Task: estimate the rev-vdW-DF2 result for the reaction Ru(dmpd)2* + O* → Ru(CH3C(CH2)CHC(CH2)CH2)(dmpd)* + OH* on Ru(10-15) (dmpd: 2,4-dimethylpentadienyl) (remark: this method missed its lab check; a much lower path may exist).
Answer: activation energy relative to the separately adsorbed reactants 2.16 eV